Relaxed structures from a DFT study of a Ga vacancy near the interface of pseudomorphic Al0.25Ga0.75N on GaN(0001)

They can include metastable forms and reference structures, such as a clean host or a free molecule. Learned potentials proposed many of the starting structures, and made any amorphous part.

A periodic cell (Al20Ga139N160, charge -2, net moment 1 μB), relaxed in HSE06:
319
Lattice="12.7344 0 0 0 11.0283 0 0 0 25.7721" pbc="T T T"
N 3.18 1.837 0.677
N 6.363 1.831 0.728
N 9.549 1.829 0.676
N 12.733 1.839 0.717
N 1.586 4.593 0.72
N 4.767 4.596 0.729
N 7.953 4.592 0.684
N 11.146 4.595 0.717
N -0.001 7.351 0.673
N 3.178 7.355 0.72
N 6.358 7.354 0.677
N 9.552 7.355 0.717
N 1.591 10.108 0.719
N 4.768 10.107 0.721
N 7.958 10.104 0.718
N 11.14 10.106 0.717
Ga 1.592 0.922 1.332
Ga 4.767 0.92 1.335
Ga 7.963 0.917 1.331
Ga 11.135 0.92 1.329
Ga 3.179 3.67 1.335
Ga 6.373 3.679 1.326
Ga 9.54 3.674 1.306
Ga 12.728 3.676 1.343
Ga 1.583 6.434 1.332
Ga 4.776 6.437 1.333
Ga 7.952 6.425 1.306
Ga 11.143 6.434 1.326
Ga 3.18 9.189 1.346
Ga 6.365 9.183 1.331
Ga 9.548 9.186 1.341
Ga 12.731 9.183 1.33
N 1.591 0.919 3.296
N 4.769 0.918 3.299
N 7.959 0.918 3.296
N 11.14 0.918 3.295
N 3.179 3.672 3.299
N 6.365 3.675 3.295
N 9.547 3.673 3.283
N 12.732 3.674 3.303
N 1.587 6.433 3.296
N 4.773 6.434 3.298
N 7.954 6.432 3.284
N 11.143 6.434 3.293
N 3.18 9.189 3.305
N 6.364 9.188 3.296
N 9.549 9.19 3.302
N 12.732 9.187 3.295
Ga 3.18 1.837 3.931
Ga 6.365 1.838 3.92
Ga 9.549 1.84 3.922
Ga 12.731 1.836 3.925
Ga 1.589 4.595 3.927
Ga 4.774 4.594 3.921
Ga 7.958 4.595 3.915
Ga 11.136 4.594 3.918
Ga 6.368 7.35 3.923
Ga 9.546 7.348 3.918
Ga 3.181 7.35 3.927
Ga 12.731 7.351 3.928
Ga 1.588 10.109 3.926
Ga 4.774 10.108 3.927
Ga 7.956 10.109 3.925
Ga 11.141 10.109 3.924
N -0.001 1.837 5.885
N 3.181 1.837 5.889
N 6.365 1.837 5.883
N 9.55 1.838 5.883
N 1.59 4.595 5.886
N 4.774 4.594 5.883
N 7.958 4.595 5.879
N 11.14 4.594 5.881
N 3.182 7.352 5.887
N 6.366 7.351 5.884
N 9.549 7.351 5.88
N 12.733 7.352 5.887
N 1.59 10.109 5.886
N 4.774 10.109 5.886
N 7.957 10.109 5.885
N 11.142 10.109 5.884
Ga 1.589 0.918 6.522
Ga 4.775 0.919 6.52
Ga 7.957 0.919 6.517
Ga 11.141 0.918 6.518
Ga 3.182 3.676 6.52
Ga 6.366 3.676 6.516
Ga 9.549 3.676 6.516
Ga 12.732 3.676 6.519
Ga 1.59 6.433 6.521
Ga 4.774 6.432 6.518
Ga 7.958 6.431 6.516
Ga 11.14 6.432 6.516
Ga 3.182 9.19 6.521
Ga 6.366 9.189 6.518
Ga 9.549 9.189 6.517
Ga 12.732 9.19 6.521
N 1.591 0.918 8.476
N 4.775 0.919 8.475
N 7.958 0.919 8.472
N 11.142 0.919 8.473
N -0.001 3.676 8.476
N 3.183 3.676 8.475
N 6.366 3.676 8.474
N 9.55 3.676 8.471
N 1.591 6.433 8.475
N 4.774 6.433 8.473
N 7.958 6.433 8.47
N 11.142 6.433 8.472
N 0 9.191 8.475
N 3.182 9.191 8.478
N 6.366 9.19 8.473
N 9.55 9.19 8.474
Ga -0.001 1.837 9.116
Ga 3.183 1.838 9.114
Ga 6.367 1.837 9.115
Ga 9.55 1.838 9.111
Ga 1.592 4.596 9.116
Ga 4.774 4.595 9.115
Ga 7.96 4.596 9.113
Ga 11.14 4.596 9.114
Ga -0.001 7.352 9.113
Ga 3.183 7.351 9.116
Ga 6.367 7.352 9.111
Ga 9.55 7.351 9.113
Ga 1.59 10.11 9.119
Ga 4.776 10.11 9.116
Ga 7.957 10.11 9.113
Ga 11.143 10.11 9.115
N 0.001 1.835 11.067
N 3.183 1.838 11.063
N 6.367 1.835 11.066
N 9.552 1.838 11.059
N 1.594 4.598 11.067
N 4.773 4.596 11.067
N 7.962 4.597 11.062
N 11.141 4.596 11.063
N 0.001 7.354 11.061
N 3.183 7.351 11.067
N 6.367 7.353 11.059
N 9.551 7.35 11.063
N 1.589 10.112 11.071
N 4.777 10.111 11.068
N 7.957 10.11 11.062
N 11.146 10.111 11.066
Ga 1.593 0.922 11.72
Ga 4.773 0.92 11.716
Ga 7.962 0.918 11.712
Ga 11.141 0.92 11.716
Ga -0.001 3.676 11.704
Ga 3.183 3.674 11.715
Ga 6.37 3.677 11.704
Ga 9.551 3.674 11.714
Ga 1.589 6.435 11.717
Ga 4.777 6.436 11.711
Ga 7.958 6.434 11.713
Ga 11.145 6.435 11.713
Ga -0.001 9.188 11.718
Ga 3.184 9.191 11.707
Ga 6.369 9.189 11.714
Ga 9.551 9.19 11.703
N 0.003 3.676 13.641
N 6.37 3.678 13.642
N 3.184 9.192 13.647
N 9.552 9.192 13.639
N 1.623 0.939 13.673
N 4.744 0.936 13.667
N 7.99 0.933 13.659
N 11.116 0.936 13.664
N 3.183 3.642 13.666
N 9.553 3.641 13.659
N 1.563 6.452 13.669
N 4.804 6.454 13.659
N 7.93 6.452 13.658
N 11.176 6.452 13.658
N 0.001 9.157 13.669
N 6.368 9.158 13.664
Al 3.185 1.84 14.286
Ga 6.372 1.837 14.288
Al 9.551 1.839 14.282
Ga 12.731 1.843 14.304
Ga 1.588 4.594 14.301
Ga 4.777 4.599 14.287
Ga 7.968 4.599 14.305
Ga 11.144 4.596 14.3
Ga 3.185 7.355 14.3
Al 6.37 7.352 14.281
Ga 9.553 7.353 14.3
Al 12.733 7.352 14.284
Ga 1.593 10.11 14.301
Ga 4.777 10.108 14.302
Ga 7.963 10.106 14.303
Ga 11.138 10.109 14.303
N 3.188 1.844 16.175
N 9.549 1.825 16.152
N -0.001 1.877 16.25
N 6.373 1.868 16.23
N 1.566 4.58 16.247
N 4.806 4.585 16.23
N 7.938 4.581 16.238
N 11.182 4.586 16.227
N 0.006 7.355 16.17
N 3.183 7.392 16.247
N 6.356 7.355 16.152
N 9.563 7.387 16.227
N 1.623 10.098 16.249
N 4.746 10.097 16.248
N 7.99 10.084 16.248
N 11.115 10.091 16.245
Al 6.388 3.686 16.8
Ga 1.599 0.932 16.864
Ga 4.778 0.929 16.864
Ga 7.978 0.922 16.86
Ga 11.124 0.928 16.874
Ga 3.192 3.677 16.864
Ga 9.552 3.666 16.918
Al 12.725 3.684 16.866
Ga 1.584 6.44 16.861
Ga 4.794 6.444 16.858
Ga 7.954 6.436 16.919
Ga 11.144 6.433 16.862
Al 3.186 9.196 16.855
Ga 6.371 9.168 16.872
Al 9.553 9.176 16.866
Ga 12.732 9.181 16.862
N 6.157 3.555 18.662
N 0.036 3.686 18.747
N 3.179 9.2 18.744
N 9.576 9.204 18.748
N 1.634 0.945 18.816
N 4.743 0.948 18.817
N 8.002 0.924 18.811
N 11.14 0.897 18.82
N 9.704 3.526 18.757
N 3.193 3.654 18.818
N 1.565 6.458 18.814
N 4.8 6.47 18.811
N 11.181 6.452 18.808
N 7.904 6.633 18.758
N 0.015 9.142 18.814
N 6.336 9.192 18.82
Ga 6.404 1.816 19.449
Al 3.191 1.853 19.418
Al 9.572 1.853 19.406
Ga 12.726 1.86 19.408
Ga 1.586 4.597 19.42
Ga 11.098 4.572 19.401
Ga 9.508 7.32 19.401
Al 12.726 7.341 19.415
Ga 3.184 7.37 19.418
Al 6.393 7.36 19.408
Ga 1.596 10.111 19.416
Ga 4.762 10.12 19.423
Ga 7.976 10.087 19.409
Ga 11.145 10.091 19.422
Ga 4.781 4.638 19.451
N 3.184 1.843 21.311
N 9.557 1.82 21.309
N 0.001 7.35 21.309
N 6.354 7.366 21.31
N 0.003 1.876 21.377
N 6.365 1.866 21.392
N 1.562 4.579 21.383
N 4.8 4.582 21.393
N 11.18 4.576 21.375
N 3.181 7.392 21.381
N 9.554 7.391 21.375
N 1.623 10.093 21.379
N 4.734 10.096 21.385
N 7.991 10.088 21.378
N 11.116 10.084 21.387
N 7.908 4.565 21.601
Ga 9.512 3.685 21.919
Ga 7.948 6.394 21.92
Ga 1.596 0.928 21.971
Ga 4.768 0.926 21.981
Ga 7.977 0.925 21.974
Ga 11.132 0.923 21.969
Ga 3.183 3.673 21.981
Al 6.388 3.687 21.989
Al 12.723 3.681 21.968
Ga 1.581 6.438 21.974
Ga 4.793 6.444 21.979
Ga 11.134 6.428 21.96
Al 3.181 9.191 21.978
Ga 6.369 9.179 21.97
Al 9.549 9.178 21.968
Ga 12.732 9.176 21.974
N 1.624 0.937 23.937
N 4.731 0.932 23.944
N 7.99 0.936 23.943
N 11.112 0.932 23.939
N 3.172 3.635 23.944
N 9.573 3.618 23.948
N 0.002 3.674 23.873
N 6.322 3.651 23.91
N 1.555 6.452 23.94
N 4.804 6.453 23.946
N 7.919 6.482 23.948
N 11.176 6.452 23.935
N 0.001 9.147 23.94
N 3.178 9.188 23.878
N 6.359 9.157 23.94
N 9.551 9.194 23.874
Ga 7.953 4.591 24.433
Al 3.179 1.838 24.542
Ga 6.361 1.836 24.538
Al 9.553 1.84 24.535
Ga 12.73 1.844 24.524
Ga 1.58 4.591 24.529
Ga 4.77 4.59 24.539
Ga 11.137 4.587 24.518
Al 12.727 7.347 24.537
Ga 3.181 7.354 24.53
Al 6.371 7.354 24.537
Ga 9.541 7.353 24.518
Ga 1.592 10.106 24.528
Ga 4.767 10.104 24.53
Ga 7.962 10.105 24.524
Ga 11.136 10.104 24.524

A periodic cell (Al20Ga139N160, charge -3), relaxed in HSE06:
319
Lattice="12.7344 0 0 0 11.0283 0 0 0 25.7721" pbc="T T T"
N -0.001 1.84 0.718
N 3.18 1.837 0.675
N 6.364 1.83 0.726
N 9.55 1.828 0.677
N 1.587 4.593 0.72
N 4.767 4.596 0.727
N 7.954 4.592 0.669
N 11.148 4.596 0.721
N 0 7.352 0.675
N 3.178 7.355 0.72
N 6.357 7.356 0.678
N 9.555 7.357 0.72
N 1.591 10.108 0.719
N 4.768 10.107 0.72
N 7.959 10.104 0.717
N 11.141 10.106 0.719
Ga 1.593 0.922 1.327
Ga 4.768 0.921 1.328
Ga 7.962 0.918 1.325
Ga 11.135 0.921 1.326
Ga 3.181 3.671 1.329
Ga 6.377 3.681 1.31
Ga 9.536 3.676 1.293
Ga 12.73 3.676 1.34
Ga 1.584 6.434 1.327
Ga 4.777 6.436 1.327
Ga 7.952 6.421 1.293
Ga 11.144 6.434 1.324
Ga 3.181 9.189 1.341
Ga 6.365 9.184 1.325
Ga 9.548 9.187 1.338
Ga 12.732 9.184 1.327
N 1.591 0.919 3.295
N 4.769 0.919 3.296
N 7.959 0.918 3.294
N 11.14 0.919 3.294
N -0.001 3.674 3.303
N 3.18 3.672 3.296
N 6.366 3.676 3.288
N 9.548 3.674 3.278
N 1.588 6.433 3.295
N 4.773 6.435 3.296
N 7.955 6.432 3.278
N 11.144 6.434 3.294
N 3.181 9.189 3.303
N 6.365 9.189 3.294
N 9.549 9.191 3.302
N 12.733 9.187 3.295
Ga 3.181 1.837 3.927
Ga 6.366 1.84 3.914
Ga 9.549 1.841 3.917
Ga 12.732 1.836 3.923
Ga 1.59 4.595 3.923
Ga 4.776 4.593 3.915
Ga 7.958 4.595 3.908
Ga 11.136 4.593 3.914
Ga 6.369 7.349 3.917
Ga 9.546 7.348 3.913
Ga 3.182 7.35 3.924
Ga 12.732 7.351 3.926
Ga 1.589 10.109 3.924
Ga 4.775 10.109 3.923
Ga 7.957 10.109 3.921
Ga 11.141 10.109 3.922
N -0.001 1.837 5.883
N 3.182 1.837 5.886
N 6.365 1.838 5.878
N 9.55 1.838 5.879
N 1.591 4.595 5.884
N 4.774 4.594 5.879
N 7.958 4.595 5.874
N 11.141 4.594 5.878
N -0.001 7.352 5.885
N 3.182 7.352 5.884
N 6.367 7.351 5.88
N 9.549 7.351 5.877
N 1.59 10.109 5.884
N 4.774 10.109 5.883
N 7.957 10.109 5.882
N 11.142 10.109 5.883
Ga 1.59 0.918 6.521
Ga 4.776 0.919 6.517
Ga 7.957 0.919 6.514
Ga 11.141 0.919 6.517
Ga 3.183 3.677 6.518
Ga 6.367 3.676 6.513
Ga 9.549 3.677 6.513
Ga 12.732 3.676 6.517
Ga 1.591 6.433 6.52
Ga 4.775 6.432 6.515
Ga 7.958 6.431 6.513
Ga 11.139 6.432 6.515
Ga 3.182 9.19 6.52
Ga 6.366 9.189 6.516
Ga 9.549 9.188 6.516
Ga 12.733 9.19 6.52
N 1.591 0.918 8.474
N 4.775 0.919 8.471
N 7.958 0.919 8.468
N 11.142 0.919 8.471
N -0.001 3.676 8.473
N 3.182 3.676 8.471
N 6.366 3.676 8.469
N 9.55 3.676 8.467
N 1.591 6.433 8.472
N 4.774 6.433 8.469
N 7.959 6.433 8.466
N 11.142 6.433 8.469
N 0 9.191 8.473
N 3.182 9.191 8.476
N 6.366 9.19 8.469
N 9.551 9.19 8.471
Ga -0.001 1.837 9.118
Ga 3.183 1.838 9.115
Ga 6.367 1.837 9.115
Ga 9.55 1.838 9.112
Ga 1.592 4.596 9.117
Ga 4.774 4.595 9.115
Ga 7.96 4.596 9.113
Ga 11.14 4.595 9.115
Ga -0.001 7.352 9.115
Ga 3.183 7.351 9.117
Ga 6.367 7.352 9.112
Ga 9.55 7.35 9.115
Ga 1.59 10.11 9.121
Ga 4.776 10.11 9.117
Ga 7.957 10.11 9.114
Ga 11.143 10.11 9.117
N 0.001 1.835 11.066
N 3.183 1.838 11.06
N 6.367 1.835 11.061
N 9.552 1.838 11.056
N 1.594 4.597 11.065
N 4.773 4.596 11.061
N 7.962 4.596 11.058
N 11.141 4.596 11.062
N 9.551 7.35 11.061
N 0.001 7.354 11.06
N 3.182 7.351 11.065
N 6.368 7.353 11.055
N 1.589 10.112 11.07
N 4.777 10.111 11.065
N 7.957 10.109 11.06
N 11.145 10.111 11.065
Ga 1.594 0.922 11.725
Ga 4.774 0.921 11.72
Ga 7.962 0.918 11.716
Ga 11.14 0.921 11.72
Ga -0.001 3.677 11.71
Ga 3.184 3.674 11.72
Ga 6.369 3.677 11.706
Ga 9.549 3.674 11.719
Ga 1.59 6.435 11.721
Ga 4.778 6.435 11.715
Ga 7.957 6.433 11.719
Ga 11.144 6.434 11.718
Ga -0.001 9.188 11.722
Ga 3.185 9.191 11.711
Ga 6.368 9.188 11.719
Ga 9.55 9.19 11.708
N 0.002 3.676 13.642
N 6.368 3.676 13.634
N 3.184 9.192 13.647
N 9.551 9.191 13.64
N 1.623 0.939 13.674
N 4.743 0.936 13.664
N 7.991 0.932 13.656
N 11.115 0.936 13.665
N 3.183 3.641 13.663
N 9.551 3.641 13.658
N 1.563 6.451 13.668
N 4.804 6.454 13.655
N 7.929 6.451 13.657
N 11.176 6.452 13.658
N 0.001 9.157 13.67
N 6.367 9.158 13.663
Al 3.188 1.842 14.295
Ga 6.372 1.841 14.302
Al 9.548 1.84 14.289
Ga 12.731 1.844 14.312
Ga 1.591 4.592 14.31
Ga 4.781 4.597 14.301
Ga 7.959 4.595 14.322
Ga 11.14 4.595 14.309
Ga 3.188 7.354 14.307
Al 6.369 7.351 14.288
Ga 9.549 7.351 14.308
Al 12.733 7.351 14.289
Ga 1.594 10.11 14.308
Ga 4.778 10.111 14.312
Ga 7.962 10.107 14.311
Ga 11.136 10.109 14.31
N 3.188 1.844 16.178
N 9.547 1.826 16.155
N 6.375 1.86 16.224
N 1.564 4.578 16.249
N 4.801 4.59 16.224
N 7.928 4.576 16.238
N 11.179 4.586 16.23
N 0.006 7.356 16.171
N 3.181 7.392 16.248
N 6.356 7.353 16.154
N 9.562 7.386 16.23
N 11.113 10.092 16.248
N 12.732 1.877 16.253
N 1.622 10.098 16.252
N 4.744 10.095 16.25
N 7.989 10.081 16.25
Ga 1.602 0.935 16.871
Ga 4.784 0.936 16.886
Ga 7.97 0.925 16.871
Ga 11.119 0.933 16.881
Ga 3.203 3.678 16.886
Al 6.373 3.676 16.9
Ga 9.533 3.672 16.933
Al 12.723 3.686 16.872
Ga 1.585 6.437 16.866
Ga 4.795 6.435 16.867
Ga 7.949 6.419 16.932
Ga 11.142 6.433 16.866
Al 3.187 9.193 16.862
Ga 6.369 9.163 16.88
Al 9.549 9.175 16.872
Ga 12.731 9.182 16.867
N 6.199 3.575 18.677
N 3.172 9.185 18.749
N 1.625 0.941 18.822
N 4.723 0.916 18.827
N 7.995 0.924 18.816
N 11.138 0.899 18.825
N 9.726 3.525 18.763
N 0.032 3.689 18.751
N 3.16 3.653 18.828
N 1.56 6.457 18.818
N 4.799 6.462 18.814
N 11.185 6.457 18.812
N 7.918 6.659 18.763
N 0.013 9.143 18.817
N 6.333 9.186 18.825
N 9.578 9.214 18.752
Al 3.194 1.855 19.412
Ga 6.386 1.896 19.408
Al 9.559 1.857 19.404
Ga 12.723 1.864 19.407
Ga 1.588 4.593 19.421
Ga 4.843 4.579 19.41
Ga 11.105 4.575 19.401
Al 6.391 7.35 19.405
Ga 9.515 7.334 19.401
Al 12.729 7.343 19.416
Ga 3.191 7.353 19.417
Ga 1.599 10.109 19.416
Ga 4.756 10.115 19.422
Ga 7.966 10.097 19.406
Ga 11.145 10.097 19.422
N 3.181 1.841 21.314
N 9.558 1.821 21.312
N 0.003 7.352 21.313
N 6.355 7.365 21.313
N 0.002 1.878 21.381
N 6.364 1.865 21.389
N 1.559 4.58 21.39
N 4.799 4.58 21.39
N 11.187 4.58 21.38
N 3.18 7.39 21.385
N 9.561 7.398 21.38
N 1.623 10.092 21.383
N 4.733 10.091 21.391
N 7.991 10.088 21.382
N 11.119 10.087 21.391
N 7.923 4.574 21.689
Ga 9.525 3.682 21.919
Ga 7.953 6.408 21.919
Ga 1.598 0.929 21.966
Ga 4.774 0.927 21.965
Ga 7.966 0.93 21.96
Ga 11.131 0.926 21.966
Ga 3.19 3.676 21.966
Al 6.385 3.685 21.967
Al 12.727 3.682 21.969
Ga 1.584 6.437 21.971
Ga 4.794 6.432 21.965
Ga 11.136 6.43 21.96
Al 3.183 9.188 21.975
Ga 6.367 9.178 21.965
Al 9.55 9.184 21.967
Ga 12.733 9.178 21.972
N 1.623 0.936 23.939
N 4.729 0.93 23.942
N 7.991 0.937 23.942
N 11.115 0.931 23.942
N 3.171 3.635 23.943
N 6.315 3.646 23.907
N 0.004 3.675 23.877
N 1.555 6.452 23.943
N 4.805 6.454 23.945
N 11.177 6.453 23.94
N 0.002 9.147 23.943
N 3.176 9.186 23.88
N 6.359 9.159 23.942
N 9.554 9.197 23.877
N 9.587 3.612 23.956
N 7.921 6.497 23.956
Ga 7.953 4.592 24.379
Al 3.181 1.839 24.533
Ga 6.359 1.835 24.526
Al 9.554 1.838 24.532
Ga 12.731 1.844 24.52
Ga 1.583 4.59 24.523
Ga 4.77 4.589 24.529
Ga 11.14 4.587 24.517
Al 12.729 7.347 24.535
Ga 3.184 7.352 24.524
Al 6.369 7.356 24.534
Ga 9.543 7.357 24.517
Ga 1.593 10.106 24.524
Ga 4.767 10.107 24.522
Ga 7.961 10.108 24.517
Ga 11.138 10.105 24.521
